DFT results

With r2SCAN+rVV10 on rescaled r2SCAN geometries, we obtain for the V_Zr–Cl complex in ZrB2 (zirconium diboride) (space group P6/mmm, hexagonal) (Cl with 4 B and 2 Zr neighbors, including Zr vacancy formation, chemical potentials from gaseous Cl2 for Cl and the pure element for Zr) (remark: not checked against measurements) a solution energy without ZPE correction of 8.95 eV and a solution energy E_sol with r²SCAN ZPE of 8.98 eV. Calculations on an interstitial metal atom, Sc, in organosilicate low-k dielectric (SiCOH) with [CH3]/[Si] = 2/3 (in the 0 charge state, mean over the most stable site of each cell) with HSE06 on r2SCAN geometries (remark: not checked against measurements; the glass is a bond-switching model) yield an E_sol vs. isolated Sc atom of -2.45 eV. With DD-PBE0 on r2SCAN geometries, we obtain for an extra Mn atom in organosilicate glass (SiCOH) with two methyl groups to three Si (charge 0, mean over cells' lowest sites) (remark: not checked against measurements; the glass is a bond-switching model) an E_sol vs. isolated Mn atom of -0.45 eV. With r2SCAN+rVV10, we obtain for one triplet O2 molecule in Na2Si2O5 with an amorphous structure (lowest-energy solute site in one amorphous cell, centred 2.54 Å from the nearest atom of the solute-free host, minimum solute–host separation r(O–Na) = 2.42 Å) (remark: not checked against measurements; a learned potential made the glass; the search can miss sites where the gas takes an electron or reacts) an insertion energy (from the gas phase, negative when bound) of -0.15 eV and a change in zero-point energy on dissolution of 0.04 eV.